underdense amorphous InGaZnO4 of density 5.24 g/cm³, Ga atom (bonded to 4 O at 1.82 to 1.89 Å) (the lower in coupling of 2 such), defect-free, melt-quenched sample 4 by HSE06 on r2SCAN geometries (remark: such values missed their lab check; a learned potential made the glass) → gallium-71 quadrupolar coupling C_Q 12.8 MHz